Simulation summary

## P at the Cu(111)/N-terminated wurtzite AlN(000-1) coincidence interface, lowest-energy site, one solute atom per 0.72 nm², 13:9 surface unit cell match, twist angle 13.9°, AlN strain -2.2% and -2.2%
DFT (r2SCAN) results
remark: an idealized interface, with no sites tried inside the AlN
closest P-Cu separation at the solute atom: 2.26 Å
Bader partial charge of the P impurity atom: -0.58 e
Voronoi volume of the P solute: 11.3 Å^3